[DFT (r2SCAN)] C40 niobium disilicide, (0001) facet, 8.8 Å thick film: mean distance to the nearest neighbour = 2.567 Å, distance between the film's outermost nuclei = 6.598 Å, shortest distance between two atoms = 2.547 Å
[PBE+D3(BJ)] In3Te4 [No. 166], free-standing 2D crystal, 2L: mean distance to the nearest neighbour = 2.943 Å, height between the outermost atoms = 23.94 Å, mean spacing of the layers = 13.37 Å
[DFT (r2SCAN)] GaAs [R-3m], (0001) surface, 13.3 Å film: mean distance to the nearest neighbour = 2.448 Å, distance between the film's outermost nuclei = 11.05 Å
[DFT-PBE] baddeleyite (zirconium oxide), (010) facet, 7.9 Å thick film: mean distance to the nearest neighbour = 2.030 Å, distance between the film's outermost nuclei = 6.845 Å, shortest distance between two atoms = 1.935 Å
[DFT-PBEsol] ScIn2Al3N6 [No. 157], (10-10) facet, 9.8 Å thick film: mean distance to the nearest neighbour = 1.915 Å, distance between the film's outermost nuclei = 8.469 Å, shortest distance between two atoms = 1.805 Å
[DFT-PBEsol] Y2HfGeO7 [No. 8], (010) facet, 9.3 Å thick film: mean distance to the nearest neighbour = 1.903 Å, distance between the film's outermost nuclei = 8.161 Å, shortest distance between two atoms = 1.737 Å
[DFT-PBE] MgCdZn2O4 [Amm2], (010) surface, 4.0 Å film: mean distance to the nearest neighbour = 1.959 Å, distance between the film's outermost nuclei = 2.829 Å, shortest distance between two atoms = 1.935 Å
[DFT-PBEsol] Y4C4IBr3, free-standing 2D crystal: mean distance to the nearest neighbour = 2.183 Å, height between the outermost atoms = 6.831 Å, lattice constant a = 3.755 Å, lattice constant b = 6.964 Å, mean distance from I to its 3 nearest neighbours = 3.097 Å, mean distance from Br to its 3 nearest neighbours = 2.908 Å
[DFT-PBEsol] alpha-quartz silicon dioxide, (0001) facet, 9.1 Å thick film: mean distance to the nearest neighbour = 1.593 Å, distance between the film's outermost nuclei = 8.164 Å, shortest distance between two atoms = 1.521 Å
[DFT-PBE] Bi2Cl3I3, free-standing 2D crystal: mean distance to the nearest neighbour = 2.867 Å, height between the outermost atoms = 3.858 Å, lattice constant a = 7.423 Å, lattice constant b = 12.94 Å, mean distance from Cl to its 2 nearest neighbours = 2.775 Å
[DFT-PBEsol] BiSb (bismuth antimonide) [No. 160], (11-20) facet, 8.9 Å thick film: mean distance to the nearest neighbour = 2.979 Å, distance between the film's outermost nuclei = 7.061 Å, shortest distance between two atoms = 2.974 Å
[DFT-PBE] YNbO4 [P21], (100) surface, 15.6 Å film: mean distance to the nearest neighbour = 2.002 Å, distance between the film's outermost nuclei = 14.91 Å, shortest distance between two atoms = 1.825 Å
[DFT-PBE] SnGeSeTe [No. 160], (11-20) facet, 6.4 Å thick film: mean distance to the nearest neighbour = 2.665 Å, distance between the film's outermost nuclei = 4.262 Å, shortest distance between two atoms = 2.565 Å
[DFT-PBE] YInN2 [No. 166], (11-20) facet, 5.2 Å thick film: mean distance to the nearest neighbour = 2.247 Å, distance between the film's outermost nuclei = 3.363 Å, shortest distance between two atoms = 2.227 Å
[DFT-PBE] AgPb [No. 221], (110) facet, 12.9 Å thick film: mean distance to the nearest neighbour = 3.102 Å, distance between the film's outermost nuclei = 10.54 Å, shortest distance between two atoms = 3.071 Å
[DFT-PBE] PbCdTe2 [R-3m], (11-20) surface, 6.7 Å film: mean distance to the nearest neighbour = 2.932 Å, distance between the film's outermost nuclei = 4.569 Å, shortest distance between two atoms = 2.805 Å
[DFT-PBEsol] NiFe, (001) slab, thickness ≈ 9 Å, indexed as {10-10} in the underlying hexagonal cell, Ru substituted for the outermost Fe: mean distance to the nearest neighbour = 2.477 Å, height between the outermost atoms = 7.260 Å, distance from a replaced site to the nearest atom of the rest of the film = 2.485 Å
[DFT-PBEsol] ScTaMnCo [No. 99], (110) facet, 8.6 Å thick film (remark: doubtful): mean distance to the nearest neighbour = 2.506 Å, distance between the film's outermost nuclei = 6.888 Å, shortest distance between two atoms = 2.430 Å
[DFT-PBEsol] Si2CGe [Pmn21], (100) surface, 6.7 Å film: mean distance to the nearest neighbour = 1.981 Å, distance between the film's outermost nuclei = 6.203 Å, shortest distance between two atoms = 1.808 Å
[DFT-PBEsol] CoAgIr [Imm2], (100) surface, 4.0 Å film: mean distance to the nearest neighbour = 2.484 Å, distance between the film's outermost nuclei = 2.957 Å, shortest distance between two atoms = 2.266 Å
[DFT-PBE] ZrTa2Si6 [C222], (001) surface, 13.4 Å film: mean distance to the nearest neighbour = 2.596 Å, distance between the film's outermost nuclei = 11.31 Å, shortest distance between two atoms = 2.572 Å
[DFT-PBEsol] CoAgAl2 [P4/mmm], (110) surface, 4.0 Å film: mean distance to the nearest neighbour = 2.504 Å, distance between the film's outermost nuclei = 2.135 Å, shortest distance between two atoms = 2.405 Å
[DFT-PBE] L10 NiPt [P4/mmm], (110) surface, 5.8 Å film: mean distance to the nearest neighbour = 2.599 Å, distance between the film's outermost nuclei = 3.773 Å, shortest distance between two atoms = 2.582 Å
[DFT-PBEsol] InGa2As3 [No. 44], (100) facet, 4.1 Å thick film: mean distance to the nearest neighbour = 2.447 Å, distance between the film's outermost nuclei = 2.603 Å, shortest distance between two atoms = 2.412 Å